Computed values

When a dilute Mg impurity in Co25Ru4 (I-43m, cubic) is calculated with r²SCAN, the heat of solution of Mg is -0.17 eV, the heat of solution of Mg at saturation is 0.06 eV and the change of volume by one atom of Mg is 4.2 Å³.

When a dilute Mg impurity in ordered Hf0.25Zr0.75C (Pm-3m, cubic) is calculated with r²SCAN, the heat of solution of Mg is 2.53 eV, the heat of solution of Mg at saturation is 2.53 eV and the change of volume by one atom of Mg is 0.4 Å³.

When a dilute Mg solute in Hf3N (R-3c) is calculated with r²SCAN, the heat of solution of Mg is 1.44 eV, the heat of solution of Mg at saturation is 1.44 eV and the change of volume by one atom of Mg is -1.4 Å³.

We ran r²SCAN on a dilute Mg impurity in Ti4MoC4 (I4/m, tetragonal) and found that its heat of solution of Mg is 0.80 eV, its heat of solution of Mg at saturation is 0.80 eV and its change of volume by one atom of Mg is 3.0 Å³.

We ran r²SCAN on a dilute Mg impurity in Hf4InN (P2/m, monoclinic) and found that its heat of solution of Mg is 0.19 eV, its heat of solution of Mg at saturation is 0.19 eV and its change of volume by one atom of Mg is -0.3 Å³.

We ran r²SCAN on a dilute Mg impurity in Mn5Si3-type Nb5Si3 and found that its heat of solution of Mg is 0.76 eV, its heat of solution of Mg at saturation is 0.76 eV and its change of volume by one atom of Mg is 2.5 Å³.

When a dilute Mg impurity in FeIr4 (I4/m, tetragonal) is calculated with r²SCAN, the heat of solution of Mg is -0.72 eV, the heat of solution of Mg at saturation is 0.33 eV and the change of volume by one atom of Mg is 2.5 Å³.

We ran r²SCAN on a dilute Mg solute in FeCo2B (Pnma) and found that its heat of solution of Mg is 0.20 eV, its heat of solution of Mg at saturation is 0.28 eV and its change of volume by one atom of Mg is 3.2 Å³.